With MACE-MPA-0 (machine-learned potential), we obtain for rhombohedral AlGaO3 [R32, No. 155] a volume per atom of 9.3 Å³ per atom.
Calculations on tetragonal lead zirconate titanate 50/50 (Pb2ZrTiO6) [P4mm, No. 99] with GGA-PBEsol yield a direction-averaged hole mass m_h (harmonic mean) of 0.515 m0.
Calculations on monoclinic ordered ReS0.25Te1.75 [Cm, No. 8] with DFT-LDA (remark: doubtful: it includes the strain energy of another functional's geometry) yield a ΔH_f of -0.01 eV/atom.
Calculations on an atomically thin sheet of GeBiSbTe4 (uniaxial Δa/a_0 = +3%, with a the shortest lattice vector) with r²SCAN (remark: doubtful: the k-points may have missed a band edge, or a crossing of bands) yield a CBM depth below vacuum of 4.43 eV.